Computed values

* BaIn₂B₂O₇ [#63]: r2SCAN+rVV10 hole mass (harmonic mean over directions) 2.100 m_e
* BaF₂ [#194], at 12 GPa: DFT (LDA) hole mass (harmonic mean over directions) 1.830 m_e
* KAgO₂ [#47], under biaxial strain of -2% in the (001) plane: TASK hole mass (harmonic mean over directions) 1.826 m_e
* NaTaO₃ [#65]: GLLB-SC hole mass (harmonic mean over directions) 2.217 m_e
* Mg₂CdZn₄O₇ [#160]: DFT (r2SCAN) hole mass (harmonic mean over directions) 0.764 m_e
* AuTlBr₄ [#12]: r2SCAN+rVV10 (remark: doubtful) hole mass (harmonic mean over directions) 1.226 m_e
* chalcopyrite LiInS₂: DFT (PBEsol) hole mass (harmonic mean over directions) 0.607 m_e
* Cs₄Sn₂Cl₄IBr₃ [#38]: DFT (r2SCAN) hole mass (harmonic mean over directions) 0.248 m_e, median energy of the optical transitions 6.308 eV